Simulation summary

near-surface diffusion of O deeper into Al/Ir-terminated IrAl(110), 2.0 O/nm², most stable site at depth ≤ 2.15 Å → most stable site at 2.15–4.3 Å depth / BEEF-vdW on rescaled rev-vdW-DF2 geometries (remark: not checked against measurements; a whole plane shifted sideways, so it may depend on the slab's size) / overall barrier (without zero-point energy): 0.74 eV
Si DB with three O nearest neighbours near the interface of SiO₂/4H-SiC, polar faces, 4.6 Å into the amorphous SiO2 from interface 1, the Si face, (0001), of 4H-SiC against SiO2, total charge 0, reaction: Si• + HCl → Si-Cl + H / r2SCAN+rVV10 (remark: one path at one site in one model; not checked against measurements) / energy of the initial state relative to the neutral dangling bond alone and HCl in the gas: -0.33 eV / energy of the transition state relative to the neutral dangling bond alone and HCl in the gas: 0.07 eV / energy of the final state relative to the neutral dangling bond alone and HCl in the gas: -0.53 eV / reaction energy from separated reactants to separated products: -0.40 eV
reaction CO* → C* + O* on Si-terminated CoSi2(111) precovered with 16.1 Si per nm², in-plane cell area 1.12 nm² / optB88-vdW//rev-vdW-DF2 (remark: the same calculation in rev-vdW-DF2 missed its lab check on clean surfaces' barriers) / activation barrier from the adsorbed reactant: 1.62 eV / energy of the transition state relative to the gas-phase reactant: 1.42 eV / energy of the transition state less that on the clean surface, both relative to the gas: 0.79 eV
a free-standing (001) film of 6 cation layers cut from polar orthorhombic (Pca21) ZrO2, polar axis c, with 1 HCl taken up on each face per 27 Å² cell, faces named by its polarization as cut / HSE06 on r2SCAN+rVV10 geometries (remark: not checked against measurements; the film left that phase as it relaxed, and what it became depends on the search; rough, as the bare film leaves this phase) / energy change from the bare film (per HCl taken up, negative if favorable): -1.529 eV
dissociative electron ionisation of an isolated SbOCl₃ molecule giving neutral SbCl₃, O⁺ and 2 outgoing electrons / PBE0-D3(BJ)//ωB97X-D3(BJ) (remark: not checked against measurements) / thermochemical threshold energy at 0 K: 15.99 eV
gas-phase dissociative electron attachment e⁻ + Se(SiMe3)Cl → Se(SiMe3)⁻ + Cl / ωB97M-V//ωB97X-D3(BJ) (remark: not checked against measurements) / thermochemical threshold energy at 0 K: 0.24 eV
IrO₂ (iridium oxide) [No. 136], H trapped at a vacancy of O / r2SCAN meta-GGA (remark: not checked against measurements) / log10 of the vacancies per host atom needed to trap half of the H (100 °C): -13.2 / log10 of the vacancies per host atom needed to trap half of the H (400 °C): -7.4 / log10 of the vacancies per host atom needed to trap half of the H (800 °C): -4.7
A15 V3Si [Pm-3n] / rev-vdW-DF2 (remark: not checked against measurements) / harmonic free energy of formation at 200 °C: -0.439 eV/atom / harmonic free energy of formation at 300 °C: -0.437 eV/atom / harmonic free energy of formation at 400 °C: -0.435 eV/atom